cubic GeTe (110) deposited on Ca3BiN (110) / r²SCAN+rVV10 with HSE06 band edges / valence band offset ΔEv (positive if lower in Ca3BiN): -0.181 eV / conduction band offset ΔEc (positive if lower in Ca3BiN): -0.608 eV
Fm-3m Xe(111) on F-43m InP(111)A, fit 4 / r²SCAN+rVV10 / interface separation energy: 0.219 J m-2 / shortest interfacial contact distance: 4.18 Å / interface dipole: -0.221 eV
ScNbO4 (110)/InGaAs2 (100) [zincblende (110)] interface / r²SCAN+rVV10 / interface separation energy: 0.455 J m-2 / shortest interfacial contact distance: 2.25 Å / interface dipole: -0.318 eV
Ag(001) on ZrN(110) (rock salt structure) / r²SCAN+rVV10 / work of interfacial separation per unit area: 2.08 J m-2 / work of adhesion (limited to the metal's work of cohesion): 2.08 J m-2 / Young contact angle θY: 52.8 degrees / vertical distance across the interface: 2.42 Å
AgCoO2 (10-10) deposited on Mg2NF (001) / r²SCAN+rVV10 with HSE06 band edges / valence band offset ΔEv (positive if lower in Mg2NF): -0.985 eV / conduction band offset ΔEc (positive if lower in Mg2NF): -1.86 eV
a-SiO2/a-HfO2 interface with LuO_x interlayer / r2SCAN meta-GGA (remark: a learned potential made the glass) / thickness added by the inserted layer: 2.47 Å / per-cation energy referenced to the corresponding crystalline oxide: 0.138 eV
Ru(0001) on ThO2(110) (fluorite structure) / r²SCAN+rVV10 / vertical distance across the interface: 2.50 Å
Ag (111)/polar orthorhombic hafnia-structured ZrO2 (210) / r²SCAN+rVV10 (remark: this method failed a lab check: a work of adhesion's change between two substrates) / work of interfacial separation per unit area: 0.830 J m-2 / work of adhesion (limited to the metal's work of cohesion): 0.833 J m-2 / Young contact angle θY: 109 degrees; vs experiment: Ag on ZrO2: work of adhesion = 0.43 J/m² (liquid metal)